First-principles data

| compound | system | functional | average Si–N bond length over 6 bonds to the defect Si [Å] |
|---|---|---|---|
| β-Si3N4 | native silicon interstitial (Si_i), charge state +1, S6 symmetry | RPBE at r²SCAN's lattice | 2.531 |